{"compound": "amorphous 1:1:4 indium-gallium-zinc oxide", "system": "O atom (bonded to 4 Zn at 1.95 to 2.01 Å), quenched, defect-free, sample ID 5", "method": "r²SCAN with semicore states", "remark": "such values missed their lab check; a learned potential made the glass", "¹⁷O NMR quadrupolar coupling parameter C_Q [MHz]": -1.69}